Calculated properties

[PBEsol] La2Au4Ag3 (Fmmm, #69) (remark: without LO-TO splitting): highest optical phonon frequency at Γ = 230 cm-1
[r²SCAN] SrFe2PAs (I4mm, #107), v(Fe) (q = 0) center, 25-atom host supercell: mean radial shift ⟨Δr⟩ of the defect's first neighbours (negative if inward) = -0.102 Å, maximum atomic displacement in the host lattice = 0.161 Å
[PBEsol] Engel's salt (KMgH9C2O10), H(i) (q = 0) center, 46-atom host supercell (remark: doubtful): max. atomic spin moment m_s = 0.654 μ_B
[rev-vdW-DF2] Hf3Rh2NiGa3 (P31m): mean density of states in a window of roughly ±0.4 eV centred on E_F = 0.493 states/eV per atom
[PBEsol+DMFT] spinel Ni2GeO4, Sb(Ni) center, site fraction 1/8: highest long-lived on-site d-electron moment in the paramagnetic (PM) phase = 1.888 μ_B, largest instantaneous d-electron local moment = 1.922 μ_B
[HSE06] MgY2GeO6 (R-3, #148): formation energy = -2.9 eV per atom
[MACE-MPA-0 (machine-learned potential)] NiCu3Al2 (P3m1): elastic modulus C44 = 41.82 GPa, Poisson's ratio (Hill) = 0.339
[PET-OMat-S+D3(BJ) (machine-learned potential)] Sn2Ge3SiN8 (R3m), neutral Sn vacancy (4-fold site), 28-atom cell, from the pure elements: defect formation energy = 8.1 eV